Relaxed structures from a DFT study of Al on Si's site near the interface of SiO2 on the polar faces of Al0.25Ga0.75N

They can include metastable forms and reference structures, such as a clean host or a free molecule. Learned potentials proposed many of the starting structures, and made any amorphous part.

A periodic cell (Al41Ga118H12N150O146Si65, net moment 1 μB), relaxed in HSE06:
532
Lattice="11.0371 11.4701 0 -11.9201 11.4701 0 0.8757 -0.6175 24.9292" pbc="T T T"
N -2.999 7.175 0.496
N -9.173 8.848 0.453
N -3.386 18.683 0.487
N 2.283 8.796 0.623
N 4.609 10.976 0.567
N -6.856 11.086 0.599
N -2.091 4.143 0.694
N 0.145 6.427 0.728
N -6.063 7.941 0.689
N 5.407 7.877 0.669
N -2.507 15.619 0.67
N 5.79 16.352 0.748
N 2.856 17.181 0.716
N -0.272 17.915 0.706
N 3.253 5.73 0.789
N 7.773 10.295 0.848
N 0.6 14.844 0.838
N -5.668 16.394 0.756
N -1.122 1.118 0.938
N 1.021 3.383 0.875
N -0.72 9.546 0.865
N -3.698 10.32 0.868
N -10.045 11.887 0.885
N 1.447 11.851 0.88
N -1.528 12.584 0.939
N 6.764 13.347 0.869
N -4.689 13.384 0.861
N -1.159 21.037 0.854
N 3.692 14.134 0.958
N -7.786 14.181 0.973
Ga -1.195 7.703 1.248
Ga -7.383 9.314 1.219
Ga -3.865 16.89 1.242
Ga -1.611 19.186 1.248
Ga -3.46 5.401 1.255
Ga -4.267 8.511 1.316
Ga 7.169 8.476 1.29
Ga 4.094 9.208 1.254
Al 1.058 10.038 1.315
Al -10.423 10.066 1.292
Ga 6.329 11.521 1.339
Ga -8.179 12.334 1.324
Ga 3.306 12.276 1.308
Ga -0.755 16.16 1.327
Ga 1.486 18.501 1.264
Ga -0.342 4.686 1.361
Al 5.014 6.184 1.408
Ga 1.872 7.041 1.381
Al -1.984 10.84 1.445
Al 9.473 10.838 1.442
Ga -5.123 11.565 1.358
Ga 8.551 13.847 1.411
Ga -2.888 13.856 1.397
Ga 2.353 15.429 1.418
Al 4.576 17.643 1.372
Al 0.576 1.645 1.473
Ga 2.77 3.965 1.457
Al 0.173 13.103 1.457
Ga 5.46 14.628 1.504
Ga -5.998 14.661 1.485
N -3.45 5.446 3.244
N -1.212 7.713 3.229
N -7.371 9.232 3.22
N 1.092 9.979 3.242
N -3.878 16.92 3.232
N -1.639 19.189 3.22
N 0.661 21.453 3.207
N 0.617 1.638 3.333
N -0.321 4.682 3.304
N 4.998 6.205 3.306
N 1.951 6.996 3.334
N -4.323 8.483 3.262
N 7.153 8.472 3.254
N 4.11 9.209 3.261
N -2.035 10.789 3.318
N 9.437 10.785 3.312
N 6.322 11.545 3.292
N -5.146 11.564 3.305
N -8.196 12.329 3.294
N 3.29 12.308 3.285
N 0.194 13.111 3.322
N -2.939 13.873 3.342
N -0.744 16.158 3.275
N 4.564 17.689 3.273
N 1.535 18.483 3.252
N 2.8 3.992 3.384
N 8.522 13.867 3.352
N -6.004 14.679 3.403
N 5.465 14.67 3.414
N 2.37 15.463 3.353
Ga -2.1 4.201 3.93
Al 3.257 5.739 3.942
Ga 0.142 6.47 3.912
Ga -2.974 7.218 3.899
Al -6.059 7.988 3.864
Al 5.424 7.976 3.884
Al 2.379 8.756 3.91
Ga -0.701 9.495 3.876
Ga -3.82 10.274 3.915
Ga 7.65 10.26 3.907
Ga -6.905 11.024 3.918
Ga 4.571 11.003 3.927
Ga -9.971 11.798 3.88
Ga 1.51 11.79 3.883
Ga -1.59 12.59 3.922
Ga 9.872 12.585 3.929
Ga -7.791 14.128 3.948
Ga 3.678 14.113 3.94
Ga 0.592 14.904 3.939
Ga -2.522 15.678 3.915
Al -5.594 16.444 3.922
Al 5.873 16.442 3.918
Al 2.821 17.215 3.902
Ga -0.272 17.948 3.87
Ga -3.406 18.692 3.888
Al 1.944 20.228 3.88
Ga -1.138 20.969 3.863
Ga 1.021 3.43 3.959
Ga -4.704 13.348 3.963
Ga 6.758 13.329 3.964
N 3.234 5.749 5.838
N -6.066 8.024 5.775
N 5.418 8.018 5.793
N 2.402 8.735 5.835
N -0.71 9.507 5.823
N -9.982 11.809 5.825
N 1.497 11.809 5.829
N -5.59 16.44 5.818
N 5.88 16.44 5.814
N 2.792 17.223 5.806
N -0.253 17.919 5.845
N -3.396 18.714 5.843
N 1.963 20.207 5.807
N -1.146 20.981 5.809
N 0.991 3.441 5.888
N -2.044 4.209 5.876
N 0.175 6.445 5.877
N -2.962 7.243 5.851
N -3.858 10.308 5.872
N 7.619 10.304 5.867
N -6.881 11.008 5.883
N 4.597 11.003 5.892
N -1.6 12.581 5.859
N 9.872 12.578 5.863
N -4.726 13.31 5.899
N 6.745 13.302 5.9
N -7.802 14.119 5.888
N 3.67 14.114 5.881
N 0.555 14.913 5.871
N -2.476 15.684 5.863
Al 1.924 6.977 6.433
Al -7.336 9.253 6.443
Ga -2.05 10.781 6.445
Ga 9.426 10.776 6.44
Ga -2.935 13.868 6.449
Ga 2.339 15.426 6.448
Al -0.735 16.164 6.446
Al 1.488 18.449 6.414
Ga 0.614 21.498 6.446
Ga 0.611 1.618 6.468
Ga 2.78 3.951 6.463
Al -0.303 4.689 6.462
Ga -3.405 5.461 6.516
Ga 5.016 6.241 6.509
Ga -1.185 7.742 6.468
Ga -4.308 8.507 6.493
Ga 7.176 8.502 6.496
Al 4.143 9.248 6.455
Ga 1.052 10.03 6.456
Al -5.154 11.558 6.477
Al 6.322 11.551 6.482
Ga -8.22 12.311 6.475
Ga 3.257 12.307 6.479
Ga 0.175 13.092 6.465
Ga 8.533 13.862 6.454
Ga -6.02 14.656 6.488
Ga 5.451 14.653 6.482
Ga -3.836 16.932 6.512
Ga 4.568 17.716 6.495
Ga -1.616 19.21 6.45
N -0.299 4.662 8.344
N 1.929 6.956 8.337
N -0.737 16.135 8.33
N 1.49 18.428 8.319
N 0.644 1.576 8.41
N 2.81 3.914 8.397
N -1.208 7.769 8.411
N -7.3 9.229 8.357
N 4.179 9.228 8.368
N 1.062 10.09 8.42
N -2.043 10.768 8.382
N 9.435 10.765 8.377
N -5.159 11.578 8.373
N 6.318 11.575 8.377
N -8.249 12.353 8.432
N 3.23 12.353 8.436
N 0.206 13.048 8.409
N -2.942 13.856 8.369
N 8.532 13.853 8.372
N -6.054 14.698 8.443
N 5.422 14.697 8.437
N 2.369 15.388 8.385
N -1.644 19.237 8.397
N 0.622 21.558 8.41
N -3.445 5.442 8.468
N 5.063 6.242 8.502
N -4.347 8.482 8.458
N 7.135 8.479 8.46
N -3.883 16.912 8.465
N 4.619 17.715 8.49
Ga 0.113 6.46 8.935
Ga 2.381 8.76 8.911
Al -7.801 14.145 8.94
Al 3.675 14.146 8.935
Ga -0.324 17.93 8.926
Ga 1.941 20.228 8.903
Ga 1.031 3.387 9.034
Ga -2.067 4.162 9.018
Ga 3.28 5.679 9.033
Ga -3.822 10.283 8.996
Ga 7.657 10.28 8.996
Ga -6.913 11.037 9.01
Ga 4.562 11.036 9.019
Al -9.972 11.835 9.023
Al 1.508 11.836 9.033
Ga -1.613 12.572 8.964
Ga 9.863 12.569 8.963
Ga -4.71 13.38 9.017
Ga 6.764 13.378 9.016
Ga 0.591 14.86 9.028
Ga -2.504 15.635 9.013
Ga 2.837 17.151 9.023
Ga -2.97 7.239 9.103
Al -6.056 8.006 9.145
Ga -0.707 9.537 9.071
Al -5.596 16.42 9.139
Al 5.878 16.42 9.132
Ga -3.406 18.707 9.099
Ga -1.149 21.003 9.059
Al 5.425 8.005 9.15
N 2.358 8.687 10.846
N -7.83 14.188 10.781
N 3.645 14.192 10.775
N -0.286 17.957 10.849
N 1.917 20.157 10.841
N -2.046 4.105 10.929
N 0.153 6.487 10.856
N -3.787 10.293 10.914
N 7.692 10.293 10.912
N -1.622 12.588 10.866
N 9.856 12.585 10.865
N -2.486 15.577 10.926
N 0.993 3.307 10.978
N 3.206 5.72 11.019
N -2.948 7.244 11.042
N -6.946 11.019 11.001
N 4.529 11.019 11.012
N -9.941 11.849 10.972
N 1.54 11.851 10.983
N -4.662 13.384 10.963
N 6.814 13.385 10.962
N 0.551 14.779 10.974
N 2.764 17.192 11.008
N -3.386 18.712 11.039
N -6.135 8.079 11.135
N 5.344 8.08 11.139
N -0.657 9.579 11.069
N -5.603 16.402 11.1
N 5.875 16.402 11.094
N -1.101 21.046 11.059
Al 1.875 6.95 11.159
Al 1.434 18.42 11.159
Ga -8.138 12.45 11.433
Ga 3.344 12.458 11.448
Al 0.544 1.539 11.539
Ga -0.28 4.673 11.517
Ga -10.314 10.043 11.528
Ga -2.048 10.835 11.532
Ga 9.431 10.832 11.528
Ga -5.127 11.587 11.513
Ga 6.351 11.586 11.511
Al 0.103 13.009 11.542
Al -2.897 13.839 11.542
Al 8.581 13.838 11.543
Ga -0.721 16.144 11.515
Ga 1.169 10.042 11.552
Ga -6.092 14.552 11.585
Ga 5.383 14.554 11.577
Ga 2.307 15.36 11.646
Ga 2.749 3.887 11.651
Ga -3.316 5.409 11.664
Ga -1.15 7.737 11.73
Ga -4.261 8.545 11.68
Ga 7.22 8.544 11.677
Al -7.536 9.331 11.65
Al 3.939 9.328 11.656
Ga -3.756 16.878 11.665
Ga -1.589 19.205 11.726
Ga 4.978 6.22 11.8
Ga 4.534 17.688 11.793
O 4.676 13.514 13.044
O -8.745 9.715 13.101
O 2.691 9.698 13.111
O -6.787 13.522 13.056
O 0.244 0.945 13.153
H 2.801 3.774 13.174
O -0.079 5.163 13.247
H -0.939 7.856 13.248
O -0.206 12.417 13.156
O -2.598 13.613 13.234
O 8.888 13.612 13.232
H 2.36 15.256 13.17
O -0.529 16.633 13.246
H -1.371 19.325 13.244
O -4.99 11.397 13.281
O 6.509 11.41 13.278
O -2.763 5.282 13.377
O -3.948 8.926 13.446
O 7.54 8.929 13.44
O -3.212 16.747 13.381
O 5.003 6.1 13.63
O 4.548 17.535 13.622
O -2.397 11.053 13.719
O 9.093 11.052 13.72
Si -1.616 12.561 13.941
Si 9.872 12.561 13.939
Si -3.978 10.418 14.03
Si 7.511 10.42 14.024
Si -1.375 5.26 14.184
Si -1.822 16.724 14.187
Si 4.809 13.796 14.647
O 3.344 7.746 14.736
Si -8.447 9.292 14.686
Si 3.024 9.313 14.704
Si -6.673 13.786 14.662
O 2.88 19.188 14.683
O -5.507 14.927 14.831
O 5.974 14.944 14.784
O 4.376 10.15 14.901
Si 4.189 6.384 14.99
O -7.094 10.096 14.963
Si 3.731 17.837 14.976
O -1.285 4.019 15.21
O 3.034 5.258 15.225
O -1.356 6.567 15.178
O -8.15 14.215 15.168
O 3.335 14.212 15.168
O -1.727 15.483 15.213
O -1.806 18.029 15.183
O 2.585 16.714 15.25
O -0.814 1.478 15.466
O 6.932 10.486 15.544
O -1.266 12.943 15.47
O -4.544 10.491 15.555
O -6.266 12.523 15.571
O 5.246 12.548 15.56
O 1.193 3.257 15.676
O 0.751 14.71 15.671
Si 2.721 3.784 15.815
O -9.611 9.557 15.779
O 1.893 9.589 15.829
Si 5.4 10.973 15.837
Si 2.278 15.234 15.831
O -3.689 5.612 15.914
Si -6.078 10.956 15.873
O -4.127 17.058 15.94
Si -0.373 2.969 15.991
Si -0.814 14.431 15.993
Si -4.754 15.548 16.125
Si 6.723 15.569 16.083
O -6.39 6.569 16.339
Si -2.494 6.689 16.3
Si -2.94 18.145 16.309
O 5.109 6.552 16.357
O -2.805 8.284 16.535
O 8.642 8.266 16.527
O -1.003 21.121 16.642
O -0.542 9.697 16.673
O 7.742 14.499 16.734
O -3.729 14.481 16.77
Si 0.53 20.866 17.132
Si 0.986 9.436 17.18
O -5.926 15.737 17.232
O 5.538 15.744 17.178
Si 9.472 9.398 17.35
O 4.915 10.626 17.329
O 2.997 3.857 17.384
Si -1.987 9.417 17.372
O -6.532 10.626 17.382
O 2.539 15.283 17.405
O -0.81 3.07 17.559
O 8.617 10.753 17.624
O -1.237 14.539 17.564
Si 5.647 5.771 17.709
O -2.864 10.756 17.654
Si 5.187 17.24 17.678
O -1.976 6.202 17.755
O -2.407 17.682 17.768
O 1.093 7.982 17.935
O 0.661 19.417 17.891
Si -2.362 2.983 18.066
Si -2.78 14.45 18.093
O -10.039 10.543 18.194
O 1.452 10.571 18.259
O -4.525 6.291 18.505
O 6.974 6.287 18.548
Si 3.15 4.667 18.746
O 3.982 17.116 18.735
O 4.427 5.67 18.756
Si 2.717 16.1 18.763
O -2.052 20.391 18.849
Si -3.013 5.79 18.928
O -1.581 8.936 18.868
Si -6.507 11.094 18.927
Si 4.951 11.064 18.881
Si 8.047 11.537 18.947
O -2.952 13.076 18.9
O 8.488 13.074 18.862
O 1.855 5.6 18.982
Si -3.411 11.543 18.985
O 1.428 17.049 18.999
Si -3.423 17.265 18.958
O -2.85 4.178 19.059
O -7.408 12.434 19.115
O 4.055 12.4 19.107
O -3.261 15.653 19.081
O -4.986 11.495 19.203
O 6.473 11.464 19.154
Si 1.4 7.117 19.297
Si 0.993 18.58 19.265
O 4.478 9.768 19.748
Si -10.245 11.122 19.703
O 2.067 1.21 19.849
O 3.383 3.476 19.8
O -6.986 9.832 19.845
Si 1.27 11.121 19.788
O 2.975 14.924 19.828
O 2.623 7.862 20.04
O 1.67 12.675 19.977
Si -8.385 13.361 20.034
O 2.227 19.349 19.97
O 11.186 10.895 20.133
Si 3.155 13.343 20.089
Si -1.503 9.855 20.207
Si 9.952 9.867 20.169
O -0.253 10.864 20.222
O -2.543 6.497 20.295
O 0.119 6.924 20.294
O -2.793 10.804 20.288
O 8.656 10.805 20.259
O -2.924 17.959 20.327
O -0.274 18.441 20.283
Si -8.194 9.174 20.709
Si 3.324 9.155 20.711
O -9.338 10.317 20.77
O 2.201 10.31 20.829
Si -1.277 7.141 21.073
Si -1.66 18.648 21.075
O -1.44 8.729 21.341
O -1.863 20.236 21.323
O 3.905 13.344 21.515
O -7.762 13.353 21.513
O 5.359 11.195 22.086
O -7.841 8.731 22.236
O 3.789 8.704 22.205
O -6 11.457 22.169
O -1.38 6.482 22.584
Si 4.817 12.609 22.603
Si -6.773 12.774 22.618
O -1.68 18.058 22.619
O 6.101 8.495 22.863
O 1.626 7.265 23.241
O -5.374 8.688 23.191
O 4.921 15.688 23.22
O 1.161 18.783 23.24
O -0.012 4.272 23.293
O -5.838 13.871 23.346
O -3.113 15.361 23.304
O -0.437 15.763 23.279
O 2.323 16.18 23.344
O -4.292 17.58 23.328
O -1.293 1.91 23.397
O -2.703 4.111 23.395
O 2.748 4.582 23.405
O 5.525 5.044 23.358
O -4.097 6.277 23.393
O -1.568 13.337 23.375
O 6.001 13.413 23.364
O 1.525 0.865 23.523
O 8.556 8.343 23.527
Ga 5.948 10.285 23.514
Ga -5.454 10.436 23.541
O 1.176 12.165 23.454
O 4.231 18.105 23.542
Si 2.925 8.166 23.593
O -2.793 8.334 23.586
O 10.283 10.339 23.631
O 7.674 10.838 23.58
O -3.695 10.926 23.609
Si 2.279 19.865 23.556
Ga 1.181 5.557 23.694
Si -2.538 6.752 23.686
O 4.173 6.892 23.671
Al 6.071 6.882 23.69
O 2.24 9.71 23.747
O -9.48 9.866 23.694
O -1.128 10.292 23.662
Ga 6.572 15.187 23.725
Ga -4.865 15.462 23.716
Ga 0.758 17.05 23.676
Si -2.888 18.27 23.68
Si -1.281 3.456 23.808
Si -5.336 7.269 23.841
O -7.811 12.127 23.754
O 3.734 12.078 23.76
Si -1.667 14.876 23.776
Si 3.77 16.562 23.842
Ga -0.218 0.578 23.893
Ga -0.558 11.985 23.889
Si 4.044 5.263 23.969
Si 8.82 9.844 24.019
Si -2.612 9.851 24.032
Si 2.355 11.284 24.043
Si -9.219 11.415 24.06
H 1.511 14.214 24.744
H 1.931 2.758 24.781
H 0.128 9.015 24.773
H -3.81 12.738 24.768
H 7.593 12.716 24.775
H -0.328 20.51 24.764
H -6.806 13.638 24.889
H 4.66 13.553 24.875
